| Formula | Symmetry | Case | Theory | Remark | Result |
|---|---|---|---|---|---|
| wurtzite GaN with Sr on 8.33% of the cation sites and Si on 8.33% of the cation sites | - | stress-free, one quasi-random Ga40Sr4Si4N48 cell, single domain | GGA-PBEsol | not checked against measurements | elastic stiffness constant C11 288 GPa; elastic stiffness constant C12 116 GPa; elastic stiffness constant C13 99 GPa; elastic stiffness constant C33 304 GPa; elastic stiffness constant C44 76 GPa |
| InGaZnO4 | P2/m | substitutional cobalt on the gallium site, cation-ordered structure, lowest-energy configuration for each charge state | DD-r2SCAN | not checked against measurements | E(0/−) - E_VBM 2.61 eV; pressure coefficient of the (0/-1) transition level relative to the valence band maximum 12 meV/GPa; linear pressure coefficient of E_CBM − ε(0/-1) 11 meV/GPa |
| the gas-phase dissociative ionization e⁻ + Rh(hfac)(CO)2 → Rh(CO)2⁺ + hfac + 2 e⁻ | - | hfac: hexafluoroacetylacetonato | ωB97M-V//ωB97X-D3(BJ) | not checked against measurements; a ground state's spin is unsure | minimum energy thermochemically required for the reaction at 0 K 12.05 eV |
| HfN | Fm-3m | vacancy-mediated aluminum diffusion, substituting for N, as a complex with a vacant N site | r²SCAN | - | Bader charge on Al in the most stable configuration -0.61 e; μ(Al) in the lowest-energy state 0.0 μ_B; ΔV_rel (ground state) 14.0 Å3; d_min(Al-Hf) in the lowest-energy configuration 2.40 Å |
| bare CoSi2(111), ending in a Si-Co-Si trilayer | - | Cl atom (in Cl2Si; bonded to Si; one of 2 alike) of reacted SiCl4 (split into Cl2Si (on Co) and 2 × Cl (on Co and Si)), coverage 0.91 per nm² | PBEsol ΔSCF on r2SCAN+rVV10 geometries | its lab check passed, but had no case like this; other products may be lower | chlorine 2p3/2 electron binding energy below the Fermi level after calibration against a single experimental peak 199.25 eV |
| amorphous SiO2 with 4.1 OH/nm² | - | HfCl4 adsorbed on a full inhibitor layer of 2,2,6,6-tetramethyl-3,5-heptanedione (enol) (bound by Hthd + OH* → C11H19O2* + H2O; 1.4 per nm²), less one molecule per cell,, surface cell area 1.45 nm² | HSE06-D3(BJ)//r2SCAN+rVV10 | not checked against measurements; one patch of a glass that a learned potential made; the slab has a lower form | molecular adsorption energy (negative if bound) -1.55 eV |
| gas-phase dissociative electron attachment e⁻ + Zr(OEt) → Zr + OEt⁻ | - | - | PBE0-D3(BJ)//ωB97X-D3(BJ) | not checked against measurements; an atom's spin-orbit lowering may be too small | minimum energy thermochemically required for the reaction at 0 K 3.24 eV |
| ZrO2 (Pca2₁) | - | (011)-oriented film, -2% biaxial strain | r2SCAN+rVV10 | not checked against measurements | unit-cell edge length a 5.165 Å; b 5.068 Å; lattice constant c 5.072 Å |
| t-phase Hf0.5Zr0.5O2 (P42/nmc) doped with 12.5% La (cation-site basis) and 6.25% F (anion-site basis) | - | fully relaxed Hf14Zr14La4O60F4 supercell, one special quasi-random structure | GGA-PBEsol | the same calculation in r2SCAN+rVV10 missed its lab check; the tetragonal cell is distorted, and is tetragonal only on average | ΔE vs. Pca2_1 10.1 meV per formula unit |
| one nickel atom incorporated on the titanium sublattice of Al3Ti at 1.3 Å below the aluminum-terminated (110) face | - | - | rev-vdW-DF2 | this method missed its lab check on pure metals | Ni-for-Ti replacement energy (reference states: ferromagnetic solid for Ni, elemental solid for Ti) 1.08 eV; ΔE_seg (this site minus the equivalent site at 4.0 Å depth) 0.24 eV |
| bare TiN(100) slab | - | reaction Mo(PhEt)2 → C16H19Mo* + H* (by C-H scission, on the surface's metal atoms; Mo(PhEt)2 = bis(ethylbenzene)molybdenum) at a full inhibitor layer of bis(dimethylamino)dimethylsilane (bound by SiMe2(NMe2)2 → SiC4H12N* + C2H6N*; 1.1 per nm²), 1.78 nm² surface unit cell, gas-phase pressure of 10 Pa | transition-state theory on optB88-vdW//r2SCAN+rVV10 | not checked against measurements; a structure isn't fully relaxed; assumes that the H is carried off; with estimated vibrations | log10 of the net turnover frequency in s⁻¹ at 150 °C, neglecting competing reactions -12.0; log10 of the net turnover frequency in s⁻¹ at 250 °C, neglecting competing reactions -10.1; log10 of the net turnover frequency in s⁻¹ at 350 °C, neglecting competing reactions -8.7 |
| fluorine incorporated in place of oxygen in an amorphous oxide of In, Ga and Zn in the atomic ratio 2:3:1 | - | O site originally coordinated by two Ga (1.95, 2.12 Å) and two In (2.13, 2.30 Å), Fermi level at the CBM, relative to ½F2 and ½O2 | HISS | a learned potential made the glass; not checked against measurements; one site in one model | charged-state formation energy (q = +1) -0.27 eV; charged-state formation energy (q = -1) 0.40 eV |
| surface reaction CH2C* + O* ⟶ CHC* + OH* on the Ru(0001) slab | - | - | harmonic transition-state theory on optB88-vdW//rev-vdW-DF2 | the same calculation in rev-vdW-DF2 missed its lab check on barriers | log₁₀(k1/s⁻¹), forward step, per site with θ = 1 for each adsorbed reactant, T = 200 °C -5.4; log₁₀(k1/s⁻¹), forward step, per site with θ = 1 for each adsorbed reactant, T = 300 °C -2.2; log₁₀(k1/s⁻¹), forward step, per site with θ = 1 for each adsorbed reactant, T = 400 °C 0.1; log10 of the reverse rate coefficient in s⁻¹ per surface site at 300 °C, for unit coverages of the reacting species 3.4 |
| Pca2_1 ZrO2:Si with 6.25% Si on the cation sublattice and 1.56% uncompensated O vacancies on the O sublattice | - | zero stress, one Zr30Si2O63 SQS supercell, best unconstrained minimum-energy path found for switching 32 f.u. | HSE06 on r2SCAN+rVV10 geometries | the saddle is unconfirmed | theoretical band gap Eg (at the transition state) 2.07 eV |
| gas-phase ligand exchange Rh(CH2CHCHCH2)Cp + Al(CH3)3 → Rh(CH2CHCHCH2)(CH3) + Al(CH3)2Cp | - | - | transition-state theory with Eckart tunneling on ωB97M-V//ωB97X-D3(BJ) | not checked against measurements; in ωB97M-V at 300 °C it's limited by the products' separation, so only an upper bound | base-10 logarithm of the limiting high-pressure rate constant k∞ in cm³ molecule⁻¹ s⁻¹ at 100 °C -33.7; base-10 logarithm of the limiting high-pressure rate constant k∞ in cm³ molecule⁻¹ s⁻¹ at 200 °C -28.2; base-10 logarithm of the limiting high-pressure rate constant k∞ in cm³ molecule⁻¹ s⁻¹ at 300 °C -24.6; base-10 logarithm of the limiting high-pressure rate constant k∞ in cm³ molecule⁻¹ s⁻¹ at 400 °C -22.1 |
| HfAl | Cmcm | Hf–vacancy pair on the Al sublattice | GGA-PBEsol | the same calculation in r2SCAN missed its lab check on diffusion in compounds | migration energy along a 1.31 eV; Ea for diffusion ∥ a, including the formation energy, stoichiometric material at 300 °C 4.42 eV; migration barrier along c 0.90 eV; activation energy for diffusion along c (formation + migration), stoichiometric crystal at 300 °C 4.01 eV |
| Be-doped rutile TiO2 (1 Be on Ti sites and 1 on interstitial sites per 8 f.u.) | - | lowest-energy arrangement identified, zero stress, space group P1, ideal rutile cell setting with a ≤ b | GGA-PBEsol | not checked against measurements; the rutile cell is partly reconstructed; undoped rutile TiO2 comes out much too soft; includes local shifts around the defects | mean polar off-centring of titanium along the a axis 0.019 Å; mean polar displacement Δ_Ti along b 0.015 Å; average c-axis polar displacement of titanium atoms 0.001 Å |
| p(2×2) asymmetric-dimer structure of clean Si0.5Ge0.5(100) | - | reaction Si2H6 → SiH3* + SiH3*, surface cell area 1.22 nm² | optB88-vdW//r2SCAN+rVV10 | not checked against measurements; one random arrangement of the alloy | E(adsorbed products) − E(separated reactants) -1.94 eV |
| Al2SiO5 (amorphous) | - | reaction Al-O + H2O → Al-OH + H-O of one molecule with one Al-O bond, 3 typical bonds, averaged | PBE0-D3(BJ) on r2SCAN+rVV10 geometries | barely checked against measurements; a learned potential made the glass; probably about 0.2 eV too low, to judge by coupled cluster on molecules; the search is unsure in glasses with a metal; at some sites the attacked bond doesn't fully break | transition-state energy relative to the gas-phase molecule and pristine glass 1.73 eV |
| Si(100)-(2×1):H with H–Si–Si–H dimers | - | C atom (in C5H13AlO; bonded to 3 H and Al; one of 2 alike) of reacted AlMe2(OiPr) (inserted into a surface Si-Si bond), at a coverage of 0.85/nm² | r2SCAN on r2SCAN+rVV10 geometries | other products may be lower | C Bader charge (ground state) -0.66 e; Bader charge of C with the core hole (hole charge included) -1.35 e; Bader electron gain ΔN of the adsorbate in response to core ionization (overestimates the transferred charge) 0.17 |
| C-type Y2O3 | - | substitutional antimony on the yttrium site, charge +2, on the Y site with 6 O at 2.28 Å, atom: O with 1 Sb at 2.03 Å and 3 Y at 2.35 to 2.43 Å, 2.0 Å from the defect | r2SCAN ΔSCF | such values missed their lab check | binding-energy shift of the O 1s photoemission peak from its position in the defect-free material 1.30 eV; initial-state component of the oxygen 1s XPS chemical shift, referenced to the defect-free host 1.36 eV; screening contribution to the O 1s binding-energy shift with respect to the pristine crystal -0.06 eV |
| oxygen vacancy defect in an amorphous HfO2 capacitor with top and bottom TiN(111) electrodes and 5.2 more oxygen atoms per nm² | - | N = 8.6×10¹³ cm⁻², 1.3 Å from the electrode's outermost plane at interface 1, site with 1 Hf and 3 Ti bonds | r²SCAN | one site in one model; the defect moves or rebonds away from this site | electron transfer to the electrode from the defect (QTAIM/Bader), number of electrons 1.33; shortest cross-vacancy Ti-Ti distance 2.85 Å |
| amorphous indium zinc oxide with an atomic In:Zn ratio of 1:1 | - | O atom (bonded to 2 In and 2 Zn at 1.94 to 2.34 Å), sample 3, generated by quenching, no defect introduced | LAK on r2SCAN geometries | such values missed their lab check; a learned potential made the glass | ¹⁷O quadrupolar coupling constant C_Q -1.61 MHz |
| gas-phase dissociative attachment (e + SnF(OH)2 → OH⁻ + SnF(OH)) | - | - | CCSD(T)//ωB97X-D3(BJ) | not checked against measurements | minimum energy thermochemically required for the reaction at 0 K -0.12 eV |